Formula & Space group & Case & Method & Remark & E$_{surf}$ [J m-2] \\
\hline
Hf$_4$AuC$_2$N(0001) & R$\bar{3}$m, No. 166 & - & DFT-r2SCAN & - & 1.80 \\
TaNi$_3$Pt$_4$(1 1 4) & I4/mmm, No. 139 & - & DFT-r2SCAN & - & 1.96 \\
TiP2 & Pnma & (102) surface & DFT-r2SCAN & - & 1.25 \\
YZr4N4 & I4/m & (100) surface & r2SCAN+rVV10 & - & 2.12 \\
Fe3Co5 & Cmmm & (112) surface & DFT-r2SCAN & - & 2.77 \\
La$_2$OS$_2$(0 0 1) & P2$_1$/c, No. 14 & - & DFT-r2SCAN & - & 0.78 \\
AgSn$_2$As$_3$(1 1 $\bar{1}$) & Cc, No. 9 & - & DFT-r2SCAN & - & 0.52 \\
La$_{11}$Ga$_{20}$SbO$_{48}$(0 1 1) & F222, No. 22 & - & DFT-r2SCAN & - & 1.21 \\
Cu2InTe3 & Cc & (010) surface & r2SCAN+rVV10 & - & 0.54 \\
EuH$_2$(2 0 1) & Pnma, No. 62 & - & DFT-r2SCAN & - & 0.79 \\
Bi$_5$CuS$_8$(1 0 1) & C2, No. 5 & - & r2SCAN+rVV10 & - & 0.48 \\
CaPd4Ge2 & P42/mnm & (201) surface & DFT-r2SCAN & - & 1.23 \\
Ag$_2$CdSiTe$_3$Se(0 0 1) & Cm, No. 8 & - & DFT-r2SCAN & - & 0.23 \\
HgZn$_7$In$_8$P$_8$S$_8$(0 1 0) & P1, No. 1 & - & DFT-r2SCAN & - & 0.67 \\
CoCd$_4$In$_7$Sn$_4$As$_{16}$(1 0 1) & I$\bar{4}$, No. 82 & - & r2SCAN+rVV10 & - & 0.76 \\
Ba$_2$MgGe$_2$O$_7$(1 0 1) & P$\bar{4}$2$_1$m, No. 113 & - & DFT-r2SCAN & - & 0.87 \\
Ca$_3$Mg$_9$Al$_8$Si$_{12}$O$_{48}$(1 1 0) & C2, No. 5 & - & DFT-r2SCAN & may be polar & 1.94 \\
Ag$_8$Cd$_3$ZrGe$_4$Te$_{12}$Se$_4$(0 0 1) & Cm, No. 8 & - & r2SCAN+rVV10 & - & 0.32 \\
CoPd$_8$(4 1 1) & I4/mmm, No. 139 & - & DFT-r2SCAN & - & 1.72 \\
TaOsB & Pmma & (301) surface & r2SCAN+rVV10 & - & 3.56 \\
C49 ZrSi$_2$(1 3 1) & - & - & DFT-r2SCAN & - & 1.62 \\
Cu$_2$CdGeSe$_2$S$_2$(1 0 0) & C2, No. 5 & - & DFT-r2SCAN & - & 0.34 \\
Zr2Ru5SiB2 & P4/mbm & (111) surface & DFT-r2SCAN & - & 2.89 \\
NiSc$_4$O$_8$(1 3 1) & Cmmm, No. 65 & non-spin-polarized & r2SCAN+U+rVV10 & perhaps lowered by a distortion & 1.00 \\
Ti$_2$Co$_7$(1 3 1) & Fmmm, No. 69 & - & DFT-r2SCAN & - & 2.43 \\
Zn$_4$Te$_3$Se(1 0 2) & I$\bar{4}$2m, No. 121 & - & r2SCAN+rVV10 & - & 0.46 \\
orthorhombic perovskite YGaO$_3$(1 2 1) & - & - & DFT-r2SCAN & - & 1.44 \\
Pr$_2$AuP$_3$(1 0 2) & Pnma, No. 62 & - & DFT-r2SCAN & perhaps lowered by a distortion & 0.90 \\
orthorhombic GeS(1 0 0) & Pnma, No. 62 & - & r2SCAN+rVV10 & - & 0.25 \\
Lu$_2$Zr$_2$O$_7$(1 3 2) & C2/m, No. 12 & - & DFT-r2SCAN & - & 1.21 \\
SnTe$_2$(2 1 3) & I4/mcm, No. 140 & - & r2SCAN+rVV10 & - & 0.28 \\
BeGeN$_2$(1 1 0) & Pna2$_1$, No. 33 & - & DFT-r2SCAN & - & 2.10 \\